First-principles data

Sr3Bi2O8 [R-3m] was studied in GGA-PBEsol, where its volume equals 16.7 Å³ per atom.
In4Al3NP6 [R3m] was studied in GGA-PBEsol, where its volume equals 21.7 Å³ per atom.
TaCo3B2 [P6/mmm] was studied in GGA-PBEsol, where its lowest optical phonon at the zone centre (negative if imaginary) equals 91.50 cm⁻¹.
Within HSE12s, HfTiNi [Pnma] is found to have a volume of 16.5 Å³ per atom.
Within HSE06+D3(BJ), C3H6S [P21/c] (remark: doubtful) is found to have an electron effective mass of 3.93 electron masses.
ordered Hf0.25Zr0.5Ti0.25Te2 [P2/m] was studied in TM, where its density of states within about 0.4 eV of the Fermi level equals 0.372 states/eV per atom.
NiAg2CuIn2 [P3m1] (-1.5% biaxial strain in the (0001) plane) was studied in MACE-MPA-0 (machine-learned potential), where its volume equals 16.7 Å³ per atom.
InAlAs2 [P3m1] (-2% biaxial strain in the (11-20) plane) was studied in r2SCAN meta-GGA (remark: without LO-TO splitting), where its highest zone-center phonon equals 364 cm⁻¹.
Within r2SCAN meta-GGA, Ti2Ta2Nb2C3 [C2/m] (+0.75% biaxial strain in the (001) plane) is found to have a density of states within about 0.2 eV of the Fermi level of 0.488 states/eV per atom, an energy relative to the unstrained cell of 1.855 meV/atom and a mean in-plane stress, positive in tension of 2.953 GPa.
ZrGe5N8 [I-4] was studied in PET-MAD-S 1.6 (machine-learned potential), where its formation energy equals -0.31 eV per atom.
delafossite CuInO2 [R-3m] was studied in optB86b-vdW (remark: doubtful), where its hole mass (harmonic mean over directions) equals 3.481 m_e.
BeTiIrAl [F-43m] was studied in N12, where its lowest optical phonon at the zone centre (negative if imaginary) equals 223.1 cm⁻¹ and its birefringence (extraordinary less ordinary index) equals 0.000.
Within SCAN0, Hf2TiSiO8 [P2/m] (at 9 GPa) is found to have a calculated smallest direct gap of 5.037 eV.
Hf2Pt3 [Cmcm] was studied in SOGGA, where its volume equals 17.0 Å³ per atom.
Sn3Br4I2 [P-3m1] was studied in ωB97X, where its calculated smallest direct gap equals 6.490 eV.
Within MACE-MPA-0 (machine-learned potential), LaAsO3 [R3m] is found to have a shear modulus (Hill average) of 8.83 GPa, a Young's modulus (Hill average) of 24.95 GPa, an elastic constant C11 of 95.35 GPa, an elastic constant C12 of 76.12 GPa, an elastic constant C13 of 30.28 GPa and an elastic constant C33 of 40.68 GPa.